Calculated properties

At the r2SCAN meta-GGA level, an O atom (bonded to 3 Ga; 3.52 Å from the defect) at an O vacancy holding one H (charge -1; as H on metal; the missing O was bonded to 2 Ga and 2 Zn; nearest metals Zn at 1.6 Å, Ga at 1.8 Å, Ga at 2.1 Å, Zn at 2.2 Å and Ga at 3.2 Å) in amorphous oxide of Ga and Zn in the atomic ratio 5:1 (remark: such values missed their lab check; a learned potential made the glass; metals trap two of the electrons) shows a ¹⁷O NMR quadrupolar coupling parameter C_Q of 5.60 MHz and a η_Q of 0.62.
According to HSE06 on r²SCAN geometries, an O atom (bonded to 2 Ga and 1 Zn; 3.70 Å from the defect) at an O vacancy holding one H (charge +1; as H on metal; the missing O was bonded to 2 Ga and 1 Zn; nearest metals Ga at 1.9 Å, Ga at 1.9 Å, Zn at 2.3 Å, Zn at 3.6 Å and Zn at 3.7 Å) in amorphous In-Ga-Zn-O (In:Ga:Zn = 1:4:1) (remark: such values missed their lab check; a learned potential made the glass) has a ¹⁷O NMR quadrupolar coupling parameter C_Q of 5.83 MHz.
According to HSE06 on r²SCAN geometries, an O atom (bonded to 4 Zn; 3.18 Å from the defect) at interstitial H (charge -1; as H on metal; nearest metals Zn at 1.7 Å, Zn at 1.7 Å, Zn at 1.9 Å, Zn at 3.1 Å and Zn at 3.2 Å) in amorphous In-Zn oxide (In:Zn = 1:5) (remark: such values missed their lab check; a learned potential made the glass; usually not the lowest form at this charge; the sign means little, as η is near 1) has a ¹⁷O NMR quadrupolar coupling parameter C_Q of 3.08 MHz.
According to r2SCAN meta-GGA, an O atom (bonded to 2 In and 1 Ga at 1.85 to 2.14 Å) in amorphous In-Ga-Zn oxide (In:Ga:Zn = 2:3:1) (defect-free, quenched sample 4) (remark: such values missed their lab check; a learned potential made the glass) has a ¹⁷O NMR quadrupolar coupling parameter C_Q of 4.71 MHz and a η_Q of 0.16.
According to r2SCAN meta-GGA, an O atom (bonded to 1 In and 2 Ga; to 2 In and 2 Ga without the defect; 2.97 Å from the defect) at an O vacancy holding one H (charge -1; as H on metal; the missing O was bonded to 1 In, 1 Ga and 1 Zn; nearest metals In at 1.9 Å, Ga at 2.0 Å, Zn at 2.4 Å, In at 2.5 Å and Ga at 3.0 Å) in amorphous In-Ga-Zn-O (In:Ga:Zn = 3:2:1) (remark: such values missed their lab check; a learned potential made the glass; it may ionize in a larger cell; metals trap two of the electrons, and in HSE06 such forms are almost never as stable as charge +1; includes a lasting rearrangement of the glass) has a ¹⁷O NMR quadrupolar coupling parameter C_Q of 4.14 MHz and a η_Q of 0.64.
At the r2SCAN meta-GGA level, an O atom (bonded to 1 In and 2 Zn; to 1 In and 3 Zn without the defect; 3.16 Å from the defect) at an O vacancy holding one H (charge -1; as H on metal; the missing O was bonded to 3 In and 1 Zn; nearest metals In at 2.0 Å, In at 2.1 Å, Zn at 2.4 Å, Zn at 3.2 Å and Zn at 3.2 Å) in amorphous In-Ga-Zn-O (In:Ga:Zn = 2:1:3) (remark: such values missed their lab check; a learned potential made the glass; it may ionize in a larger cell; metals trap two of the electrons, and in HSE06 such forms are almost never as stable as charge +1; includes a lasting rearrangement of the glass) shows a ¹⁷O NMR quadrupolar coupling parameter C_Q of 2.01 MHz and a η_Q of 0.74.
According to r2SCAN meta-GGA, an O atom (bonded to 3 In and 1 Zn at 2.05 to 2.23 Å) (the higher in coupling of 2 such) in amorphous oxide of In and Zn in the atomic ratio 5:1 (pristine structure from quench run 7) (remark: such values missed their lab check; a learned potential made the glass) has a ¹⁷O NMR quadrupolar coupling parameter C_Q of -1.78 MHz and a η_Q of 0.81.
At the r2SCAN meta-GGA level, an O atom (bonded to 2 Ga and 1 Zn; to 2 Ga and 2 Zn without the defect; 2.15 Å from the defect) at an O vacancy holding one H (charge +1; as H on metal; the missing O was bonded to 2 Ga and 2 Zn; nearest metals Zn at 1.7 Å, Ga at 1.9 Å, Ga at 2.3 Å, Zn at 2.4 Å and Ga at 3.4 Å) in amorphous In-Ga-Zn-O (In:Ga:Zn = 1:3:2) (remark: such values missed their lab check; a learned potential made the glass) shows a ¹⁷O NMR quadrupolar coupling parameter C_Q of 5.63 MHz and a η_Q of 0.42.
According to LAK on r²SCAN geometries, an O atom (bonded to 3 In and 1 Ga; 3.38 Å from the defect) at an O vacancy holding one H (charge +1; as H on metal; the missing O was bonded to 1 In, 2 Ga and 1 Zn; nearest metals Ga at 1.8 Å, Zn at 1.8 Å, In at 2.2 Å, Ga at 2.9 Å and In at 3.7 Å) in amorphous In-Ga-Zn-O (In:Ga:Zn = 2:1:1) (remark: such values missed their lab check; a learned potential made the glass; the sign means little, as η is near 1) has a ¹⁷O NMR quadrupolar coupling parameter C_Q of -3.63 MHz.
According to LAK on r²SCAN geometries, an O atom (bonded to 3 Ga; 2.78 Å from the defect) at an O vacancy holding one H (charge +1; as H on metal; the missing O was bonded to 2 In and 2 Ga; nearest metals Ga at 1.8 Å, Ga at 2.6 Å, In at 2.7 Å, Ga at 3.5 Å and Ga at 3.5 Å) in amorphous oxide of In and Ga in the atomic ratio 2:1 (remark: such values missed their lab check; a learned potential made the glass; includes a lasting rearrangement of the glass) has a ¹⁷O NMR quadrupolar coupling parameter C_Q of 6.24 MHz.
At the r2SCAN meta-GGA level, an O atom (bonded to 1 In and 2 Ga; to 2 In and 2 Ga without the defect; 1.89 Å from the defect) at interstitial H (charge -1; as a hydroxyl; nearest metals Ga at 2.3 Å, Ga at 2.4 Å, Ga at 2.6 Å, Ga at 3.0 Å and In at 3.3 Å) in amorphous oxide of In and Ga in the atomic ratio 1:2 (remark: such values missed their lab check; a learned potential made the glass; metals trap two of the electrons, and in HSE06 such forms are almost never as stable as charge +1) shows a ¹⁷O NMR quadrupolar coupling parameter C_Q of 5.30 MHz and a η_Q of 0.58.
At the HSE06 on r²SCAN geometries level, an O atom (bonded to 2 In, 1 Ga and 1 Zn at 1.89 to 2.28 Å) in amorphous In-Ga-Zn-O (In:Ga:Zn = 3:1:1) (pristine structure from quench run 7) (remark: such values missed their lab check; a learned potential made the glass) shows a ¹⁷O NMR quadrupolar coupling parameter C_Q of 2.46 MHz.
At the r2SCAN meta-GGA level, an O atom (bonded to 1 Ga and 3 Zn; 3.22 Å from the defect) at an O vacancy (charge 0; the missing O was bonded to 1 Ga and 2 Zn; nearest metals Ga at 1.5 Å, Zn at 1.6 Å, Zn at 1.7 Å, Zn at 3.5 Å and Zn at 3.6 Å) in amorphous oxide of Ga and Zn in the atomic ratio 1:1 (remark: such values missed their lab check; a learned potential made the glass) shows a ¹⁷O NMR quadrupolar coupling parameter C_Q of 3.62 MHz and a η_Q of 0.67.
According to r2SCAN meta-GGA, an O atom (bonded to 2 In and 1 Ga at 1.83 to 2.36 Å) in amorphous In-Ga oxide (In:Ga = 1:1) (defect-free, quenched sample 8) (remark: such values missed their lab check; a learned potential made the glass) has a ¹⁷O NMR quadrupolar coupling parameter C_Q of 5.55 MHz and a η_Q of 0.29.
At the r2SCAN meta-GGA level, an O atom (bonded to 2 Ga and 1 Zn at 1.86 to 1.90 Å) in amorphous In-Ga-Zn-O (In:Ga:Zn = 1:3:6) (pristine structure from quench run 5) (remark: such values missed their lab check; a learned potential made the glass) shows a ¹⁷O NMR quadrupolar coupling parameter C_Q of 4.83 MHz and a η_Q of 0.35.
According to r2SCAN meta-GGA, an O atom (bonded to 4 Zn; 2.49 Å from the defect) at an O vacancy holding one H (charge -1; as H on metal; the missing O was bonded to 1 Ga and 2 Zn; nearest metals Ga at 1.5 Å, Zn at 1.5 Å, Zn at 1.9 Å, Zn at 3.1 Å and Zn at 3.2 Å) in amorphous Ga-Zn oxide (Ga:Zn = 1:5) (remark: such values missed their lab check; a learned potential made the glass; it may ionize in a larger cell; metals trap two of the electrons, and in HSE06 such forms are almost never as stable as charge +1) has a ¹⁷O NMR quadrupolar coupling parameter C_Q of 2.21 MHz and a η_Q of 0.13.
At the LAK on r²SCAN geometries level, an O atom (bonded to 2 In and 1 Zn; 2.79 Å from the defect) at an O vacancy with one H 2.1 Å away (charge -1; as H on metal; the missing O was bonded to 3 In and 1 Zn; the metals nearest to the vacant site are Zn at 1.7 Å, In at 1.7 Å, In at 2.1 Å, In at 2.6 Å and Zn at 3.6 Å) in amorphous In-Ga-Zn-O (In:Ga:Zn = 2:1:2) (remark: such values missed their lab check; a learned potential made the glass; it may ionize in a larger cell; metals trap two of the electrons, and in HSE06 such forms are almost never as stable as charge +1) shows a ¹⁷O NMR quadrupolar coupling parameter C_Q of 2.58 MHz.
At the HSE06 on r²SCAN geometries level, an O atom (bonded to 3 In and 1 Zn; 3.21 Å from the defect) at an O vacancy (charge 0; the missing O was bonded to 1 In, 1 Ga and 1 Zn; nearest metals Ga at 1.6 Å, Zn at 1.6 Å, In at 1.9 Å, Ga at 3.5 Å and Ga at 3.6 Å) in a-InGaZnO4 obtained at a quenching rate of 3 K ps⁻¹ (remark: such values missed their lab check; a learned potential made the glass) shows a ¹⁷O NMR quadrupolar coupling parameter C_Q of 2.75 MHz.
According to HSE06 on r²SCAN geometries, an O atom (bonded to 1 Ga and 2 Zn; 3.66 Å from the defect) at an O vacancy (charge 0; the missing O was bonded to 1 Ga and 3 Zn; nearest metals Zn at 1.5 Å, Ga at 1.7 Å, Zn at 2.2 Å, Zn at 2.2 Å and Zn at 3.3 Å) in amorphous oxide of Ga and Zn in the atomic ratio 1:2 (remark: such values missed their lab check; a learned potential made the glass) has a ¹⁷O NMR quadrupolar coupling parameter C_Q of 5.06 MHz.
According to r2SCAN meta-GGA, an O atom (bonded to 4 Zn; 3.92 Å from the defect) at interstitial H (charge -1; as a hydroxyl; nearest metals Zn at 2.4 Å, Zn at 2.7 Å, Zn at 2.7 Å, In at 2.8 Å and In at 2.9 Å) in amorphous oxide of In and Zn in the atomic ratio 1:3 (remark: such values missed their lab check; a learned potential made the glass; it may ionize in a larger cell; metals trap two of the electrons, and in HSE06 such forms are almost never as stable as charge +1; includes a lasting rearrangement of the glass) has a ¹⁷O NMR quadrupolar coupling parameter C_Q of 1.58 MHz and a η_Q of 0.41.
According to HSE06 on r²SCAN geometries, an O atom (bonded to 1 In and 2 Ga; 3.23 Å from the defect) at an O vacancy (charge 0; the missing O was bonded to 1 In and 2 Zn; nearest metals Zn at 1.6 Å, Zn at 1.6 Å, In at 2.1 Å, Zn at 2.8 Å and In at 3.0 Å) in amorphous In-Ga-Zn-O (In:Ga:Zn = 1:1:2) (remark: such values missed their lab check; a learned potential made the glass) has a ¹⁷O NMR quadrupolar coupling parameter C_Q of 5.92 MHz.
According to LAK on r²SCAN geometries, an O atom (bonded to 2 In and 2 Zn; 3.30 Å from the defect) at interstitial H (charge -1; as H on metal; nearest metals Zn at 1.7 Å, In at 1.9 Å, Zn at 2.6 Å, In at 3.2 Å and In at 3.3 Å) in amorphous In-Ga-Zn-O (In:Ga:Zn = 5:1:3) (remark: such values missed their lab check; a learned potential made the glass; usually not the lowest form at this charge; includes a lasting rearrangement of the glass) has a ¹⁷O NMR quadrupolar coupling parameter C_Q of -1.34 MHz.
At the r2SCAN meta-GGA level, an O atom (bonded to 3 Ga; 3.26 Å from the defect) at an O vacancy holding one H (charge -1; as H on metal; the missing O was bonded to 3 Ga; nearest metals Ga at 1.7 Å, Ga at 1.9 Å, Ga at 2.1 Å, Ga at 3.1 Å and Ga at 3.3 Å) in glassy Ga2O3 (remark: such values missed their lab check; a learned potential made the glass; metals trap two of the electrons; includes a lasting rearrangement of the glass) shows a ¹⁷O NMR quadrupolar coupling parameter C_Q of 4.95 MHz and a η_Q of 0.48.
At the LAK on r²SCAN geometries level, an O atom (bonded to 2 Ga and 2 Zn; to 2 Ga and 1 Zn without the defect; 3.07 Å from the defect) at an O vacancy with one H 4.2 Å away (charge -1; as H on metal; the missing O was bonded to 1 In and 3 Zn; the metals nearest to the vacant site are Ga at 1.5 Å, In at 1.8 Å, Zn at 2.5 Å, Zn at 2.6 Å and Zn at 3.3 Å) in amorphous In-Ga-Zn oxide (In:Ga:Zn = 1:1:4) (remark: such values missed their lab check; a learned potential made the glass; metals trap two of the electrons, and in HSE06 such forms are almost never as stable as charge +1) shows a ¹⁷O NMR quadrupolar coupling parameter C_Q of -2.85 MHz.
At the LAK on r²SCAN geometries level, an O atom (bonded to 1 In and 2 Ga; 3.83 Å from the defect) at an O vacancy (charge 0; the missing O was bonded to 2 Ga and 1 Zn; nearest metals Zn at 1.6 Å, Ga at 1.7 Å, Ga at 2.3 Å, Ga at 2.8 Å and Zn at 3.7 Å) in amorphous In-Ga-Zn-O (In:Ga:Zn = 1:2:1) (remark: such values missed their lab check; a learned potential made the glass) shows a ¹⁷O NMR quadrupolar coupling parameter C_Q of 5.10 MHz.
According to HSE06 on r²SCAN geometries, an O atom (bonded to 4 In; 3.92 Å from the defect) at an O vacancy holding one H (charge +1; as H on metal; the missing O was bonded to 3 In; nearest metals In at 2.1 Å, In at 2.2 Å, In at 2.9 Å, In at 3.7 Å and In at 3.7 Å) in amorphous In-Ga-Zn-O (In:Ga:Zn = 4:1:1) (remark: such values missed their lab check; a learned potential made the glass) has a ¹⁷O NMR quadrupolar coupling parameter C_Q of 4.71 MHz.
According to r2SCAN meta-GGA, an O atom (bonded to 1 In and 3 Zn at 1.92 to 2.10 Å) in amorphous In-Zn oxide (In:Zn = 1:2) (defect-free, quenched sample 5) (remark: such values missed their lab check; a learned potential made the glass) has a ¹⁷O NMR quadrupolar coupling parameter C_Q of -2.66 MHz and a η_Q of 0.40.
According to HSE06 on r²SCAN geometries, an O atom (bonded to 4 In at 2.07 to 2.22 Å) in amorphous In-Ga-Zn-O (In:Ga:Zn = 10:1:1) (pristine structure from quench run 6) (remark: such values missed their lab check; a learned potential made the glass) has a ¹⁷O NMR quadrupolar coupling parameter C_Q of 2.74 MHz.
At the r2SCAN meta-GGA level, an O atom (bonded to 4 In; 3.32 Å from the defect) at an O vacancy holding one H (charge +1; as H on metal; the missing O was bonded to 4 In; nearest metals In at 2.2 Å, In at 2.3 Å, In at 2.3 Å, In at 2.6 Å and In at 3.9 Å) in amorphous In2O3 (remark: such values missed their lab check; a learned potential made the glass) shows a ¹⁷O NMR quadrupolar coupling parameter C_Q of 2.12 MHz and a η_Q of 0.35.
At the LAK on r²SCAN geometries level, an O atom (bonded to 3 In and 1 Ga; 3.31 Å from the defect) at interstitial H (charge -1; as a hydroxyl; nearest metals In at 2.6 Å, Ga at 2.7 Å, In at 2.8 Å, Ga at 2.8 Å and In at 2.8 Å) in amorphous In-Ga-Zn-O (In:Ga:Zn = 2:2:1) (remark: such values missed their lab check; a learned potential made the glass; metals trap two of the electrons, and in HSE06 such forms are almost never as stable as charge +1; includes a lasting rearrangement of the glass) shows a ¹⁷O NMR quadrupolar coupling parameter C_Q of 2.25 MHz.
At the r2SCAN meta-GGA level, an O atom (bonded to 1 In and 3 Ga; to 1 In and 2 Ga without the defect; 3.98 Å from the defect) at interstitial H (charge -1; as a hydroxyl; nearest metals Ga at 2.6 Å, In at 2.7 Å, Ga at 2.8 Å, Ga at 2.9 Å and Ga at 3.2 Å) in amorphous In-Ga oxide (In:Ga = 1:5) (remark: such values missed their lab check; a learned potential made the glass; metals trap two of the electrons, and in HSE06 such forms are almost never as stable as charge +1; includes a lasting rearrangement of the glass; the sign means little, as η is near 1) shows a ¹⁷O NMR quadrupolar coupling parameter C_Q of -2.74 MHz and a η_Q of 0.99.
According to LAK on r²SCAN geometries, an O atom (bonded to 2 Ga and 1 Zn; 3.89 Å from the defect) at interstitial H (charge -1; as H on metal; nearest metals Ga at 1.6 Å, Ga at 2.5 Å, Ga at 2.9 Å, Ga at 3.0 Å and Ga at 3.2 Å) in amorphous Ga-Zn oxide (Ga:Zn = 2:1) (remark: such values missed their lab check; a learned potential made the glass; usually not the lowest form at this charge) has a ¹⁷O NMR quadrupolar coupling parameter C_Q of 4.85 MHz.